{"formula": "Ag₄AuBi", "sg": "Pmma, orthorhombic", "xc": "r2SCAN meta-GGA", "ε1 at 633 nm": -15, "imaginary dielectric function ε2(633 nm)": 21}
{"formula": "Y5BiSe5", "sg": "C2/m", "xc": "r2SCAN+rVV10", "ε1 at 633 nm": 4.8, "imaginary dielectric function ε2(633 nm)": 1.0}
{"formula": "LaMnCo2", "sg": "R-3m", "xc": "r2SCAN meta-GGA", "ε1 at 633 nm": -3.1, "imaginary dielectric function ε2(633 nm)": 18}
{"formula": "TlHgAuTe2", "sg": "P2/c", "xc": "r2SCAN+rVV10", "ε1 at 633 nm": 9.0, "imaginary dielectric function ε2(633 nm)": 13}